Computed values

Crystal & Space group & Functional & Remark & Energy of mixing from ZrSe2 and HfSe2 in the Pca21 structure [meV/atom] \\
\hline
ordered Hf₀.₂₅Zr₀.₇₅Se₂ & P1, #1 & LAK & doubtful: it includes the strain energy of another functional's geometry & 0.078 \\